DFT results

formula & symmetry & system & functional & N_p↑ − N_p↓ in the atom's PAW sphere [electrons] \\
\hline
monoclinic ZrO2 & P21/c & N on O's site next to Y on Zr's site, charge +1, spin 1/2, on the O site with 3 Zr at a mean 2.09 Å, about C1 symmetry, nucleus: N with 1 O at 1.38 Å, 2 Zr at 2.17 to 2.28 Å and 1 Y at 3.02 Å, part of the defect and with the most spin & HSE06 hybrid DFT & 0.517 \\